Simulation summary

PBEsol predicts that Mg2V2O7 (P-1) (-0.5% uniaxial strain along [010]) (remark: doubtful) has a hole mass (harmonic mean over directions) of 2.454 m_e.
PBEsol predicts that L10 AgAu has a volume of 16.9 Å³/atom.